| compound | space group | case | theory | long-wave refractive index by independent particles | long-wave birefringence by independent particles |
|---|---|---|---|---|---|
| AsBeCs | #74 | gap: HSE06, wavelength: 589, thickness: 500 | r2SCAN with independent particles and HSE06's gap, at long wavelengths | 2.38 | 0.402 |
| RbS2Sb | #15 | gap: HSE06, wavelength: 589, thickness: 500 | r2SCAN with independent particles and HSE06's gap, at long wavelengths | 2.26 | 0.558 |